Q: What does GGA-PBEsol give for Pd on Ag's site at the 1/2⟨110⟩ edge dislocation in Ag (space group Fm3̄m) (b = 1/2⟨110⟩, line direction ⟨112⟩, slip plane (111), defect spacing of 9.9 Å along the line)?
A: The shortest bond length of Pd at the dislocation core is 2.76 Å, the net charge of Pd at the dislocation core from Löwdin population analysis is -0.19 e, the separation between the most favourable binding site and the centre of the dislocation core is 6.4 Å and the excess Voronoi volume of the lowest-energy site, evaluated in the undecorated dislocation core is -2.1 %.